Simulation summary

Task: estimate the CHGNet 0.3.0 (machine-learned potential) result for β-SiC (+3% uniaxial strain along [111]).
Answer: strain energy Es 6.379 meV/atom and σ (uniaxial, tension positive) 7.262 GPa

Q: What does PET-OMat-S (machine-learned potential) give for tetragonal InAl2NAs2 (I-4m2) (+2% biaxial strain in the (001) plane, other dimensions held)?
A: The strain energy Es is 8.882 meV/atom and the average in-plane stress (tensile positive) is 3.468 GPa.

Q: What does PBE+D3(BJ) give for cubic SrF2 (Fm-3m) (-2.4% biaxial strain in the (001) plane, other dimensions held)?
A: The strain energy Es is 10.53 meV/atom and the average in-plane stress (tensile positive) is -4.351 GPa.

Task: estimate the MACE-MPA-0 (machine-learned potential) result for sphalerite-type CdTe (+3.6% biaxial strain in the (001) plane).
Answer: strain energy Es 8.788 meV/atom and average in-plane stress (tensile positive) 1.070 GPa

Q: What does MEAM (force field) give for wurtzite AlN (P6_3mc) (+1% biaxial strain in the (0001) plane)?
A: The strain energy Es is 2.253 meV/atom and the average in-plane stress (tensile positive) is 3.379 GPa.

Q: What does PET-OMat-S+D3(BJ) (machine-learned potential) give for tetragonal HfSiC2 (P-4m2) (-2% uniaxial strain along [100])?
A: The strain energy Es is 4.317 meV/atom and the σ (uniaxial, tension positive) is -5.549 GPa.

Q: What does PET-OMAD-S (machine-learned potential) give for Mg3NF3 (Pm-3m) (-1.2% biaxial strain in the (111) plane)?
A: The strain energy Es is 2.547 meV/atom and the average in-plane stress (tensile positive) is -3.235 GPa.

Q: What does GFN1-xTB (tight binding) give for fcc Cu (+2% uniaxial strain along [111])?
A: The strain energy Es is 0.454 meV/atom and the σ (uniaxial, tension positive) is 0.861 GPa.

Task: estimate the GFN1-xTB (tight binding) result for body-centered cubic W (-2% biaxial strain in the (001) plane).
Answer: strain energy Es 18.39 meV/atom and average in-plane stress (tensile positive) -8.673 GPa

Q: What does MACE-MPA-0 (machine-learned potential) give for hcp Lu (+1% biaxial strain in the (0001) plane)?
A: The strain energy Es is 1.537 meV/atom and the average in-plane stress (tensile positive) is 0.822 GPa.

Task: estimate the MEAM (force field) result for trigonal Pt2Al3 (P-3m1) (+1.5% biaxial strain in the (0001) plane).
Answer: strain energy Es 7.160 meV/atom and average in-plane stress (tensile positive) 4.599 GPa

Q: What does Tersoff (force field) give for B3 ZnO (+2% biaxial strain in the (001) plane)?
A: The strain energy Es is 3.554 meV/atom and the average in-plane stress (tensile positive) is 2.098 GPa.

Task: estimate the DFT (r2SCAN) result for rutile GeO2 (P4_2/mnm) (+1% biaxial strain in the (001) plane, other dimensions held).
Answer: strain energy Es 2.689 meV/atom and average in-plane stress (tensile positive) 5.114 GPa

Q: What does AM05 give for GaBPSb (P3m1) (-4.5% uniaxial strain along [0001], other dimensions held)?
A: The strain energy Es is 30.44 meV/atom and the σ (uniaxial, tension positive) is -11.73 GPa.

Task: estimate the PET-OMat-S (machine-learned potential) result for rutile SnO2 (P42/mnm) (+3% biaxial strain in the (001) plane).
Answer: strain energy Es 17.04 meV/atom and average in-plane stress (tensile positive) 6.865 GPa

Q: What does vdW-DF-cx give for cubic MgO (Fm-3m) (-1% biaxial strain in the (001) plane)?
A: The strain energy Es is 1.899 meV/atom and the average in-plane stress (tensile positive) is -3.386 GPa.

Q: What does PET-OMAD-S (machine-learned potential) give for D022 VAl3 (+4.5% uniaxial strain along [110])?
A: The strain energy Es is 20.64 meV/atom and the σ (uniaxial, tension positive) is 9.918 GPa.

Q: What does GFN1-xTB (tight binding) give for L12 Ni3Si (+0.8% uniaxial strain along [111])?
A: The strain energy Es is 0.250 meV/atom and the σ (uniaxial, tension positive) is 0.403 GPa.

Task: estimate the MEAM (force field) result for γ-TiAl (+1.5% biaxial strain in the (001) plane).
Answer: strain energy Es 1.918 meV/atom and average in-plane stress (tensile positive) 1.077 GPa

Q: What does PET-MAD-S 1.6 (machine-learned potential) give for 1T-LiTiS2 (P-3m1) (+0.8% biaxial strain in the (11-20) plane)?
A: The strain energy Es is 0.919 meV/atom and the average in-plane stress (tensile positive) is 1.161 GPa.

Q: What does PET-OMat-S (machine-learned potential) give for hexagonal Li3P (P6_3/mmc) (+1.5% biaxial strain in the (11-20) plane, other dimensions held)?
A: The strain energy Es is 2.099 meV/atom and the average in-plane stress (tensile positive) is 1.479 GPa.

Q: What does DFT-LDA give for wurtzite GaN (-2% uniaxial strain along [0001])?
A: The strain energy Es is 5.038 meV/atom and the σ (uniaxial, tension positive) is -7.165 GPa.

Task: estimate the GFN1-xTB (tight binding) result for trigonal GaAlP2 (P3m1) (+2% uniaxial strain along [0001], other dimensions held).
Answer: strain energy Es 3.841 meV/atom and σ (uniaxial, tension positive) 2.751 GPa

Task: estimate the EAM (force field) result for hexagonal close-packed Ag (+1% uniaxial strain along [1-100]).
Answer: strain energy Es 0.533 meV/atom and σ (uniaxial, tension positive) 0.996 GPa